Simulation summary

| Crystal | Symmetry | System | Method | Remark | Result |
|---|---|---|---|---|---|
| six-coordinate site of α-AlF3(01-12) | - | reaction Al* + 3 F* + 3 HCOOH(g) → Al vacancy + Al(HCOO)3(g) + 3 HF(g) at a top Al atom (originally bonded to 6 F), 1.92 nm² cell | ωB97M-V//r2SCAN+rVV10 | r2SCAN+rVV10 missed its lab check on which materials etch | total reaction energy per atom removed 5.34 eV |
| TiI4* → TiI3* + I* step on Al-terminated Al3Ti(110) at a CH3CH(CH2)CH3 precoverage of 3.6 nm⁻² | - | 1.4 nm² cell | optB88-vdW//rev-vdW-DF2 | the same calculation in rev-vdW-DF2 missed its lab check on clean surfaces' barriers; any barrier to entering the layer is left out | ETS relative to the gas-phase reactant -0.09 eV |
| H/Si(100)-(2×1) with H-Si-Si-H dimers | - | etch step H2O2(g) → H2O (near the surface, with no covalent bond to it) + O (on the site's neighbour Si and a further Si), with the surface's Si-Si and P-Si parted (the first reaction of H2O2 near the Si-Si back bond of (*Si)2(*SiH)SiH; doped with P; P in place of a subsurface Si, two bonds from the site), 1.18 nm² cell | r2SCAN+rVV10 | a state is metallic, and so sensitive to the k-mesh | TS bond distance of the O–O bond cleaved in the reaction 1.64 Å; ν_imag(TS) (lower bound) 690 1/cm |
| trigonal Ta2C | P-3m1, trigonal | substitutional Rh impurity at the C site (Rh_C) | optB86b-vdW on r2SCAN geometries | not checked against measurements | defect formation energy of dissolved Rh, carbon chemical potential from diamond, Rh from its bulk 6.25 eV |
| cyclo[C(CH3)(SiI2)CHCHCHCH] adsorbed on Si-terminated ZrSi2(021) (axes c < a < b) | - | - | rev-vdW-DF2 | this method missed its lab check; some starts fell apart, so it may be short-lived | formation energy with CH4(g), SiH4(g), HI(g) and H2(g) as reference species 3.53 eV |
| the reaction (CH3)2NNH2* → N(CH3)2* + NH2* on Ir(111) precovered with 7.8 Cl per nm² | - | 1.03 nm² cell | harmonic transition-state theory on RPBE//rev-vdW-DF2 | the barrier may be too high, as the path starts above the reactants' lowest state; the saddle has no imaginary mode on a rigid slab; the layer rearranges into a higher form than its reference, and a lower one may exist; the search may have missed a lower arrangement of the layer; any barrier to entering the layer is left out; may be too fast, as any rise to the separated fragments isn't counted | base-10 logarithm of the reaction probability per incident gas molecule at 300 °C, if not blocked by the layer -25.6 |
| untwisted (0°) bilayer of MgCl2 atop PtSe2 with the bottom-to-top stacking sequence AbC BcA | - | sites lettered from the bottom, anions in capitals, strained to a common lattice | optB86b-vdW | not checked against measurements; sensitive to the choice of valence shells | relative energy with respect to AbC AbC stacking -0.98 meV per unit cell; interlayer gap Δz between the interfacial atomic planes 3.172 Å |
| Ga2O3 with an amorphous structure | - | O atom (bonded to 3 Ga; 2.90 Å from the defect) at an O vacancy (charge +2; the missing O was bonded to 3 Ga; nearest metals Ga at 1.7 Å, Ga at 2.1 Å, Ga at 2.8 Å, Ga at 3.1 Å and Ga at 3.6 Å) | r2SCAN meta-GGA | not checked against measurements; a learned potential made the glass; includes a lasting rearrangement of the glass; without the cell's charged background, about 0.2 eV higher per unit of positive charge; with the core hole its sign may differ | initial-state chemical shift of the O 1s binding energy from its mean in the defect-free film -0.31 eV; initial-state ΔBE(O 1s) vs. the same atom without the defect 0.41 eV |
| pristine (110) face of RuAl | - | ordered monolayer of the amine C6H7N (R-NH2 → RNH2*, R = phenyl), 3.99 molecules per nm², 2 per cell | rev-vdW-DF2 | this kind of calculation missed its lab check; r2SCAN+rVV10's magnetism here may be an artefact; such tilts were far too large | mean θ_tilt (tail axis to surface normal) 62 deg |
| gas-phase dissociation MgCp(SiH3) → MgCp + SiH3 | - | - | ωB97M-V//ωB97X-D3(BJ) | not checked against measurements | BDE at 0 K 2.74 eV |
| a-InGaO (In:Ga = 1:1) | - | O atom (bonded to 3 In and 1 Ga; 3.57 Å from the defect) at an O vacancy (charge 0; the missing O was bonded to 3 In and 1 Ga; nearest metals Ga at 1.6 Å, In at 2.1 Å, In at 2.6 Å, In at 2.6 Å and Ga at 3.6 Å) | r2SCAN meta-GGA | not checked against measurements; a learned potential made the glass; with the core hole its sign may differ | initial-state chemical shift of the O 1s binding energy from its mean in the defect-free film 0.68 eV; initial-state ΔBE(O 1s) vs. the same atom without the defect 0.04 eV |
| OH/H-terminated GaAs(110) (one OH on each surface Ga, one H on each surface As) | - | band of the Si-O stretch of O bonded to Ga and Si (mixed with the Ga-O stretch of O bonded to Ga and Si; one mode per cell) at the reacting site after the step O-H* + SiMe3(NMe2) → O-SiMe3* + HNMe2, 1.4 nm² cell | DFT (PBEsol) | not checked against measurements; the product may have lower forms | infrared band strength per cell for out-of-plane polarisation 200 km/mol |
| a-GaZnO (Ga:Zn = 1:2) | - | O atom (of a hydroxyl; neighbours Zn at 1.87 Å (which has 4 O), Zn at 1.93 Å (4 O); H at 0.972 Å; 0.97 Å from the defect) at interstitial H (charge +1; as a hydroxyl; nearest metals Zn at 2.4 Å, Zn at 2.5 Å, Ga at 2.6 Å, Zn at 2.7 Å and Ga at 3.4 Å) | r2SCAN with a full core hole | such values missed their lab check; a learned potential made the glass; includes a lasting rearrangement of the glass | chemical shift of the O K absorption edge onset vs. the same atom with the defect absent 2.05 eV; O K-edge XAS centroid shift vs. the same atom in the defect-free structure 0.77 eV |
| the reaction Mo(NH2)(PF3)3* → Mo(PF3)3* + NH2* on Mo/N-terminated β-Mo2N(001) | - | - | optB88-vdW//rev-vdW-DF2 | the same calculation in rev-vdW-DF2 missed its lab check | intrinsic activation energy of the surface step, from the adsorbed reactant 1.02 eV |
| InGaZnO4 (R3m) with Ge on 4% of the Zn sites (4.9×10²⁰ cm⁻³) | - | crystal with Ga and Zn in separate layers, periodic array of neutral dopants, at the undoped r2SCAN lattice, no spin-orbit coupling | TASK on r2SCAN geometries | not checked against measurements | EF − EC 1.057 eV |
| the gas-phase abstraction Si(CH3)4 + NH2 → Si(CH2)(CH3)3 + NH3 | - | - | PBE0-D3(BJ)//ωB97X-D3(BJ) | the same calculation in ωB97M-V missed its lab check on activation energies | ΔH‡(298 K) relative to separated reactants on the doublet surface 17.1 kJ/mol |
| single Ag adatom on bare CoSi2(111), ending in a Si-Co-Si trilayer | - | unreacted with the surface | r2SCAN+rVV10 | this method missed its lab check | −E_ads, relative to the free atom (positive for stable adsorption) 3.44 eV |
| a-InZnO (In:Zn = 5:1) | - | O atom (bonded to 4 In at 2.10 to 2.41 Å), defect-free, quenched sample 7 | LAK on r2SCAN geometries | such values missed their lab check; a learned potential made the glass; the sign means little, as η is near 1 | nuclear quadrupole coupling constant C_Q of ¹⁷O 2.95 MHz |
| intermediate complex in the ligand exchange W(CH3)Cl4 + Al(CH3)3 → W(CH3)2Cl3 + Al(CH3)2Cl in the gas phase | - | doublet, with both the old and the new bonds | ωB97X-D3(BJ) | - | S − ΣS(free reactants) at 298 K, 1 bar -187.6 J/(mol K); total Hirshfeld charge of the reactant 1 fragment -0.12 e; Nα − Nβ on the first reactant fragment 0.98 |
| amorphous oxide with a metal composition of In:Ga:Zn = 3:2:1 | - | Zn atom (bonded to 5 O and 1 H; to 5 O without the defect; 1.82 Å from the defect) at interstitial H (charge -1; as H on metal; nearest metals Zn at 1.7 Å, Zn at 1.8 Å, Ga at 3.1 Å, Zn at 3.1 Å and Ga at 3.2 Å) | r2SCAN meta-GGA | such values missed their lab check; a learned potential made the glass; usually not the lowest form at this charge | ⁶⁷Zn NQCC (C_Q) 5.1 MHz; quadrupolar asymmetry parameter ηQ 0.18 |
| B-Nb2O5 | C2/c, monoclinic | F interstitial defect (F_i) | HSE06 hybrid DFT | - | F–Nb nearest-neighbour bond length for charge -1 2.06 Å |
| HfC | Fm-3m | Re on Hf's site, rich limits set by the pure elements or spontaneous vacancies, ignoring other compounds | PBEsol on r2SCAN geometries | not checked against measurements | solution energy of Re under Hf-rich conditions, relative to bulk Re 2.23 eV; solution energy of Re under C-rich conditions, relative to bulk Re 1.01 eV |
| hydroxylated (101) face of α-cristobalite SiO2 with 4.9 OH nm⁻² present as single silanols | - | band of the C-C stretch of CH3 bonded to C (the lower in wavenumber of 2 such; 2 modes per cell) at the reacting site after the step O-SiMe3* + [AlMe2(OiPr)]2 → O-Al2Me3(OiPr)2* + SiMe4 (earlier: SiMe3(NMe2) binds at O-H and loses NMe2 as HNMe2), 1.6 nm² cell | rev-vdW-DF2 | not checked against measurements; the product may have lower forms | infrared band strength per cell for out-of-plane polarisation 1.8 km/mol |
| bond-breaking step Mo(CO)6* → Mo(CO)5* + CO* on the Mo/Si-terminated (110) slab of tetragonal MoSi2 | - | - | r2SCAN+rVV10//rev-vdW-DF2 | the same calculation in rev-vdW-DF2 missed its lab check; DFT didn't follow the whole path; the saddle is mainly another motion than the bond's breaking | intrinsic activation energy of the surface step, from the adsorbed reactant 0.36 eV; ETS relative to the gas-phase reactant -0.90 eV |